Computed values

triclinic Al8 Co1 Ni2 (P1̄) / AM05 / electronic DOS in a window of about ±0.4 eV centered on the Fermi energy 0.365 states/eV per atom